Computed values

We ran r2SCAN on a complex of a native oxygen interstitial and a native oxygen interstitial in ordered Hf0.5Zr0.5O2 (Pc) (an ordered alloy) and found that its E_b (O_{i}^{×} + O_{i}^{×} ⇌ (O_{i}–O_{i})^{×}, energy released on pairing) is 0.15 eV.
We ran r2SCAN on a neutral vacant silicon site in pyrochlore Sc2Si2O7 (Si-rich) and found that its change in net magnetic moment is 0.0 μB.